Computed values

monoclinic ZrO2(-111) hydroxylated to 4.5 bridged OH groups/nm², surface Zr atom (bonded to 6 O; 1.4 Å below the adsorbate-free surface's top heavy atom) beside intact adsorbed NH3, coverage 0.75 per nm²
functional: HSE06 ΔSCF on r²SCAN+rVV10 geometries
remark: its lab check passed, but had no case like this; a bond of the surface opens; less sure for a transition metal in a compound
Zr 3d5/2 binding energy shift relative to the substrate peak: 0.39 eV